[r2SCAN] orthorhombic HfNZr in Cmmm, +2% [010] uniaxial strain: atomic volume = 15.9 Å^3/atom
[LDA] hexagonal AsPRu₂Sc₂ in P6̄: atomic volume = 14.9 Å^3/atom
[r²SCAN+rVV10] ScCu2 in I4/mmm: atomic volume = 14.7 Å^3/atom
[PET-OMAD-S (machine-learned potential)] MgZn2Te3 in P3m1: atomic volume = 29.7 Å^3/atom
[LDA] trigonal SSe₂Sn₃ in P3̄m1, at 3 GPa: atomic volume = 23.7 Å^3/atom
[r2SCAN] monoclinic Al₆As₂P₃Sb in Cm: atomic volume = 22.6 Å^3/atom
[EAM (force field)] rhombohedral Cu₆Pt in R3̄m, -1% biaxial strain parallel to (0001): atomic volume = 12.0 Å^3/atom
[LDA] monoclinic Ag₂H₂OSe in Pm (remark: doubtful: it relaxed to a cell whose proportions differ from the given one's by over 8%): atomic volume = 13.6 Å^3/atom
[PBEsol] monoclinic Cu₄Li₃NbO₈ in C2/m, +2.4% [001] uniaxial strain: atomic volume = 9.6 Å^3/atom
[PET-MAD-S 1.6 (machine-learned potential)] chalcopyrite lithium aluminum telluride: atomic volume = 30.0 Å^3/atom
[SevenNet-l3i5 (machine-learned potential)] tetragonal InP₂Y in P4/mmm: atomic volume = 22.2 Å^3/atom
[PET-OMat-S (machine-learned potential)] cubic AsNa₆O₈P in P23, at 2.5 GPa: atomic volume = 13.3 Å^3/atom
[SevenNet-l3i5 (machine-learned potential)] monoclinic PtSi₃Ti₄ in Pm, -3% [001] uniaxial strain: atomic volume = 15.6 Å^3/atom
[PBE] rhombohedral AlGa₅N₆ in R3, -0.8% [0001] uniaxial strain: atomic volume = 11.5 Å^3/atom
[LDA] InGaAl2O6 in R3: atomic volume = 9.4 Å^3/atom
[PET-OMat-S+D3(BJ) (machine-learned potential)] trigonal Li₅NaSb₂ in P3m1: atomic volume = 19.8 Å^3/atom
[PBEsol] monoclinic HZO in Pc: atomic volume = 11.1 Å^3/atom
[r2SCAN] InGa2AlSb4 in Pmm2, at 6 GPa: atomic volume = 27.8 Å^3/atom
[revPBE+D3(BJ)] rhombohedral GeMg₂O₆Sn in R3: atomic volume = 10.7 Å^3/atom
[MACE-MPA-0 (machine-learned potential)] monoclinic CsRb₃Se₆ in Cm, -3% biaxial strain parallel to (001) (remark: doubtful: it relaxed to a cell whose proportions differ from the given one's by over 8%): atomic volume = 36.7 Å^3/atom
[PBE] trigonal AsK₂SbSn₂ in P3m1: atomic volume = 35.3 Å^3/atom
[PBE] orthorhombic Ni₃Pd in Cmmm, at 4 GPa: atomic volume = 12.1 Å^3/atom
[optB88-vdW] hexagonal SeTeW in P6̄m2: atomic volume = 23.8 Å^3/atom
[r²SCAN+D3(BJ)] cubic Ag₃Cl₄Cu in P4̄3m: atomic volume = 24.3 Å^3/atom